| compound | system | theory | remark | result |
|---|---|---|---|---|
| amorphous-phase InGaZnO4 | Zn atom (neighbours O at 1.91, 1.97, 1.98 and 2.02 Å; nearest metal Zn at 2.98 Å; 3.57 Å from the defect) at an O vacancy holding one H (charge 0; as H on metal; the missing O was bonded to 2 Ga and 2 Zn; nearest metals Zn at 1.7 Å, Zn at 2.0 Å, Ga at 2.2 Å, Ga at 2.4 Å and Zn at 3.4 Å) | HSE06 on r²SCAN geometries | a learned potential made the glass; this form is never the stable one in HSE06 | net s spin on the atom (in its PAW sphere) 0.003 electrons; net p spin on the atom (in its PAW sphere) 0.004 electrons; net d spin on the atom (in its PAW sphere) 0.002 electrons |
| amorphous Ga-Zn-O with Ga:Zn = 2:1 | O atom (neighbours Ga at 1.87 Å (which has 4 O), Ga at 1.90 Å (5 O), Ga at 1.91 Å (3 O); 4.31 Å from the defect) at an O vacancy holding one H (charge 0; as H on metal; the missing O was bonded to 2 Ga and 2 Zn; nearest metals Zn at 1.9 Å, Ga at 2.0 Å, Zn at 2.4 Å, Ga at 2.4 Å and Zn at 3.4 Å) | LAK on r²SCAN geometries | a learned potential made the glass; it may ionize in a larger cell; this form is never the stable one in HSE06 | net s spin on the atom (in its PAW sphere) 0.013 electrons; net p spin on the atom (in its PAW sphere) 0.073 electrons |
| amorphous In-Ga oxide (In:Ga = 1:1) | Ga atom (neighbours O at 1.87, 1.88, 1.88, 1.93 and 2.11 Å; nearest metal Ga at 3.12 Å; 5.09 Å from the defect) at an O vacancy with one H 3.4 Å away (charge 0; as H on metal; the missing O was bonded to 3 In and 1 Ga; the metals nearest to the vacant site are In at 1.6 Å, Ga at 2.2 Å, In at 2.3 Å, In at 3.3 Å and Ga at 3.6 Å) | HSE06 on r²SCAN geometries | a learned potential made the glass; this form is never the stable one in HSE06 | net s spin on the atom (in its PAW sphere) 0.001 electrons; net p spin on the atom (in its PAW sphere) 0.002 electrons; net d spin on the atom (in its PAW sphere) 0.001 electrons |
| amorphous In-Ga-O with In:Ga = 1:5 | Ga atom (neighbours O at 1.84, 1.85, 1.88 and 1.89 Å; nearest metal In at 3.18 Å; 4.6 Å from the defect) at an O vacancy with one H 2.1 Å away (charge 0; as H on metal; the missing O was bonded to 3 Ga; the metals nearest to the vacant site are Ga at 1.7 Å, Ga at 2.2 Å, Ga at 2.4 Å, Ga at 3.2 Å and Ga at 3.4 Å) | r2SCAN | a learned potential made the glass; this form is never the stable one in HSE06 | net s spin on the atom (in its PAW sphere) 0.003 electrons; net p spin on the atom (in its PAW sphere) 0.002 electrons; net d spin on the atom (in its PAW sphere) 0.001 electrons |
| non-crystalline In–Ga–Zn oxide with [In]:[Ga]:[Zn] = 1:1:2 | O atom (neighbours Ga at 1.83 Å (which has 3 O), Zn at 1.95 Å (4 O), Zn at 2.09 Å (4 O), In at 2.39 Å (5 O); 2.63 Å from the defect) at an O vacancy with one H 4.0 Å away (charge 0; as H on metal; the missing O was bonded to 2 In and 2 Zn; the metals nearest to the vacant site are Ga at 1.8 Å, In at 2.0 Å, Zn at 2.1 Å, Zn at 2.8 Å and Zn at 3.3 Å) | LAK on r²SCAN geometries | a learned potential made the glass; this form is never the stable one in HSE06 | net s spin on the atom (in its PAW sphere) 0.008 electrons; net p spin on the atom (in its PAW sphere) 0.100 electrons |
| amorphous Ga-Zn-O with Ga:Zn = 5:1 | O atom (neighbours Ga at 1.82 Å (which has 4 O), Zn at 1.90 Å (4 O), Zn at 1.92 Å (4 O); 2.69 Å from the defect) at an O vacancy holding two H (charge +1; as two H on metals; the missing O was bonded to 2 Ga and 1 Zn; nearest metals Ga at 1.8 Å, Ga at 2.2 Å, Zn at 2.3 Å, Ga at 2.9 Å and Ga at 3.2 Å) | HSE06 on r²SCAN geometries | a learned potential made the glass; the structure isn't a minimum in HSE06; this form is never the stable one in HSE06 | net s spin on the atom (in its PAW sphere) 0.003 electrons; net p spin on the atom (in its PAW sphere) 0.048 electrons |
| amorphous In-Ga-Zn oxide (In:Ga:Zn = 1:4:1) | Ga atom (neighbours O at 1.88, 1.90 and 1.98 Å; H at 2.16 Å; nearest metal Ga at 2.64 Å; 1.57 Å from the defect) at an O vacancy with one H 2.2 Å away (charge 0; as H on metal; the missing O was bonded to 3 Ga; the metals nearest to the vacant site are Ga at 1.6 Å, Ga at 1.7 Å, Ga at 2.4 Å, Ga at 3.7 Å and Ga at 3.7 Å) | LAK on r²SCAN geometries | a learned potential made the glass; this form is never the stable one in HSE06 | net s spin on the atom (in its PAW sphere) 0.086 electrons; net p spin on the atom (in its PAW sphere) 0.070 electrons; net d spin on the atom (in its PAW sphere) 0.006 electrons |
| non-crystalline In–Ga–Zn oxide with [In]:[Ga]:[Zn] = 4:1:1 | O atom (neighbours Zn at 1.95 Å (which has 4 O), Zn at 1.99 Å (5 O), Zn at 2.13 Å (4 O), In at 2.14 Å (3 O); 3.32 Å from the defect) at an O vacancy with one H 4.2 Å away (charge 0; as H on metal; the missing O was bonded to 1 In and 2 Ga; the metals nearest to the vacant site are In at 1.9 Å, Zn at 2.0 Å, In at 2.4 Å, In at 2.5 Å and Ga at 3.4 Å) | r2SCAN | a learned potential made the glass; the structure isn't a minimum in HSE06; this form is never the stable one in HSE06 | net s spin on the atom (in its PAW sphere) 0.004 electrons; net p spin on the atom (in its PAW sphere) 0.057 electrons |
| amorphous In-Ga oxide (In:Ga = 3:1) | In atom (neighbours O at 2.15, 2.18, 2.20, 2.21, 2.38 and 2.40 Å; nearest metal Ga at 3.11 Å; 4.97 Å from the defect) at an O vacancy with one H 2.6 Å away (charge 0; as H on metal; the missing O was bonded to 2 In and 1 Ga; the metals nearest to the vacant site are Ga at 1.9 Å, In at 2.3 Å, In at 2.3 Å, Ga at 3.0 Å and In at 3.4 Å) | HSE06 on r²SCAN geometries | a learned potential made the glass; this form is never the stable one in HSE06 | net s spin on the atom (in its PAW sphere) 0.001 electrons; net p spin on the atom (in its PAW sphere) 0.000 electrons; net d spin on the atom (in its PAW sphere) 0.000 electrons |
| non-crystalline In–Ga–Zn oxide with [In]:[Ga]:[Zn] = 4:2:3 | Zn atom (neighbours O at 1.96, 1.97, 1.97 and 1.98 Å; nearest metal Ga at 3.04 Å; 4.7 Å from the defect) at an O vacancy holding one H (charge 0; as H on metal; the missing O was bonded to 2 In and 2 Zn; nearest metals In at 1.9 Å, Zn at 2.2 Å, In at 2.3 Å, Zn at 2.3 Å and In at 3.3 Å) | HSE06 on r²SCAN geometries | a learned potential made the glass; this form is never the stable one in HSE06 | net s spin on the atom (in its PAW sphere) 0.002 electrons; net p spin on the atom (in its PAW sphere) 0.002 electrons; net d spin on the atom (in its PAW sphere) 0.002 electrons |
| amorphous In-Ga oxide (In:Ga = 1:2) | O atom (neighbours In at 2.04 Å (which has 4 O), In at 2.11 Å (4 O), In at 2.24 Å (6 O); 3.38 Å from the defect) at an O vacancy holding one H (charge 0; as H on metal; the missing O was bonded to 1 In and 2 Ga; nearest metals Ga at 1.8 Å, In at 2.2 Å, Ga at 2.3 Å, Ga at 3.3 Å and Ga at 3.7 Å) | LAK on r²SCAN geometries | a learned potential made the glass; this form is never the stable one in HSE06 | net s spin on the atom (in its PAW sphere) 0.008 electrons; net p spin on the atom (in its PAW sphere) 0.103 electrons |
| non-crystalline In–Ga–Zn oxide with [In]:[Ga]:[Zn] = 2:3:1 | O atom (neighbours Ga at 1.89 Å (which has 3 O), Ga at 1.98 Å (5 O), Zn at 2.04 Å (4 O), Zn at 2.24 Å (5 O); 3.48 Å from the defect) at an O vacancy holding one H (charge 0; as H on metal; the missing O was bonded to 2 In, 1 Ga and 1 Zn; nearest metals In at 2.0 Å, Zn at 2.2 Å, Ga at 2.4 Å, In at 2.9 Å and Ga at 3.5 Å) | r2SCAN | a learned potential made the glass; it may ionize in a larger cell; this form is never the stable one in HSE06 | net s spin on the atom (in its PAW sphere) 0.007 electrons; net p spin on the atom (in its PAW sphere) 0.099 electrons |